Calculated properties

Calculations on Sc8As3PSb4 (I4/mmm) with GGA-PBEsol yield a compression modulus of 82 GPa.

Calculations on NiCo8Fe2Mn (No. 35) with GGA-PBEsol (remark: doubtful) yield a compression modulus of 210 GPa.

With PET-OMAD-S (machine-learned potential), we obtain for Ca3Sr2Ba2 (No. 2) a compression modulus of 12 GPa.

With GGA-PBEsol, we obtain for MgCu2Zn4 (R-3m) a compression modulus of 82 GPa.

Calculations on Rh5IrV2 (No. 38) with GGA-PBEsol yield a compression modulus of 298 GPa.

With PET-OMat-S (machine-learned potential), we obtain for Cu2ScY (No. 123) a compression modulus of 77 GPa.

With GGA-PBEsol, we obtain for In6NP3As2 (Cm) a compression modulus of 67 GPa.

With PET-MAD-S 1.6 (machine-learned potential), we obtain for Al2InTi3 (No. 123) a compression modulus of 106 GPa.

With PET-OMAD-S (machine-learned potential), we obtain for B5N4P (I-4m2) a compression modulus of 302 GPa.

With PET-OMAD-S (machine-learned potential), we obtain for AlIn6Mg5 (No. 71) a compression modulus of 43 GPa.

With GGA-PBEsol, we obtain for ScGeTaO6 (No. 102) a compression modulus of 215 GPa.

Calculations on Hg4Au3AgSeS3 (No. 1) with PET-MAD-S 1.6 (machine-learned potential) yield a compression modulus of 29 GPa.